Simulation summary

LDA run on B19 MoPt finished: formation energy per atom = -0.38 eV per atom
r²SCAN+rVV10 run on SiGe2P3 (P-1) (remark: doubtful: it includes the strain energy of another functional's geometry) finished: formation energy per atom = -0.06 eV per atom
HSE06 run on AuInZr (F-43m, No. 216) (remark: doubtful: it includes the strain energy of another functional's geometry) finished: formation energy per atom = -0.57 eV per atom
r²SCAN+D4 run on ordered ZnAl₀.₅Ga₁.₅O₄ (R-3m, No. 166) finished: formation energy per atom = -2.28 eV per atom
PBEsol run on CMo₂P (P6₃/mmc, No. 194) finished: formation energy per atom = -0.27 eV per atom
PET-OMAD-S (machine-learned potential) run on ordered YSb₀.₂₅As₀.₇₅ (Pm-3m, No. 221) finished: formation energy per atom = -1.45 eV per atom
PBEsol run on InNi₂Sn (P6₃/mmc, No. 194) finished: formation energy per atom = -0.20 eV per atom
HSE06 run on Ta2NiAl3 (P63/mmc) finished: formation energy per atom = -0.55 eV per atom
RPA@r²SCAN run on Hf₂N (R-3m, No. 166) (remark: doubtful: it includes the strain energy of another functional's geometry) finished: formation energy per atom = -1.15 eV per atom
MS-B86bl run on SSc₂Si (R-3m, No. 166) (remark: doubtful: it includes the strain energy of another functional's geometry) finished: formation energy per atom = -1.25 eV per atom
r2SCAN run on BaLaAuGa (F-43m) finished: formation energy per atom = -0.56 eV per atom
PET-OMat-S (machine-learned potential) run on Ga2Te2S (Cc) finished: formation energy per atom = -0.44 eV per atom
MACE-MPA-0 (machine-learned potential) run on BAl4Sb5 (I-4) finished: formation energy per atom = 0.00 eV per atom
BEEF-vdW run on Ca3GeO5 (P-43m) finished: formation energy per atom = -2.64 eV per atom
r2SCAN run on Cd₅Mg₂Te₇ (Imm2, No. 44) finished: formation energy per atom = -0.71 eV per atom
HSE06 run on Hf₂La₂O₇ pyrochlore (remark: doubtful: it includes the strain energy of another functional's geometry) finished: formation energy per atom = -3.69 eV per atom
r²SCAN+D4 run on AlBi₃Se₆ (R3m, No. 160) (remark: doubtful: it includes the strain energy of another functional's geometry) finished: formation energy per atom = -0.52 eV per atom
r2SCAN run on Ca2Ni3Sn (R-3m) finished: formation energy per atom = -0.25 eV per atom
BEEF-vdW run on Ge₂NiSnSr (I4mm, No. 107) finished: formation energy per atom = -0.38 eV per atom
r²SCAN+D3(BJ) run on Mo₂S₅SeTa (P3m1, No. 156) finished: formation energy per atom = -1.07 eV per atom
LDA run on Al₃RuTa₂ (R-3m, No. 166) finished: formation energy per atom = -0.40 eV per atom
MACE-MPA-0 (machine-learned potential) run on Ge₂HfLaNi₂ (P-3m1, No. 164) finished: formation energy per atom = -0.78 eV per atom
BEEF-vdW run on ordered In₀.₅Ga₀.₅S₀.₇₅Se₀.₂₅ (R3m, No. 160) finished: formation energy per atom = -0.60 eV per atom
MACE-MPA-0 (machine-learned potential) run on ordered ScSe₀.₅Te₀.₅ (P6₃/mmc, No. 194) finished: formation energy per atom = -1.33 eV per atom
r2SCAN run on Cu₂GeSeTe₃Zn (P1, No. 1) finished: formation energy per atom = -0.27 eV per atom
LDA run on Ag4Al (I4/m) finished: formation energy per atom = -0.09 eV per atom
PBEsol run on TiAs2 (P6422) finished: formation energy per atom = -0.57 eV per atom
PBEsol run on Hf₂Nb₂Zn (I4/mmm, No. 139) finished: formation energy per atom = -0.11 eV per atom
rVV10 run on S₅SbScSn₂ (R3m, No. 160) finished: formation energy per atom = -0.89 eV per atom
LDA run on Mo₉TiV₂ (Immm, No. 71) (remark: doubtful: it includes the strain energy of another functional's geometry) finished: formation energy per atom = -0.10 eV per atom
PBEsol run on RbLiCl2 (Cmcm) finished: formation energy per atom = -1.94 eV per atom
SCAN run on ordered Si₀.₅Ge₀.₅SSe (P2₁, No. 4) (remark: doubtful: it includes the strain energy of another functional's geometry) finished: formation energy per atom = -0.48 eV per atom